Computed values

amorphous Si3N4, surface groups: 4.3 NH2/nm² + 4.3 NH/nm², reaction Ru(tmm)(CO)3 → Ru(tmm)(CO)2* + CO (Ru(tmm)(CO)3 = tricarbonyl(trimethylenemethane)ruthenium) at a full inhibitor layer of trichloro(propyl)silane (bound by Si(nPr)Cl3 + H* → SiC3H7Cl2* + HCl; 2.6 per nm²), in-plane cell area 1.16 nm² by HSE06-D3(BJ)//r²SCAN+rVV10 (remark: not checked against measurements; a higher saddle may lie on the way; from a constrained structure, not a true saddle; its edge-sharing tetrahedra may be unusually reactive; one patch of a glass that a learned potential made; the slab has a lower form) → TS energy relative to separated reactants 1.89 eV, activation energy from the adsorbed state 2.53 eV, ΔE_TS = E_TS(with inhibitor) − E_TS(without inhibitor), best site on each surface 1.05 eV
α-cristobalite SiO2(101) surface with 4.9 single silanols/nm², etch step (*O)3TiF + HF(g) + H2O(g) → (*O)2TiF2···*OH + H2O(g) (HF adding across the Ti-O back bond, with H2O as the proton's relay; Ti in place of the reacting Si atom), A_cell = 1.63 nm² by HSE06-D3(BJ)//r²SCAN+rVV10 with a ωB97M-V cluster correction (remark: r2SCAN+rVV10 missed its lab check on barriers) → barrier height relative to the separated reactants -1.18 eV, reverse activation barrier with respect to the adsorbed final state 0.18 eV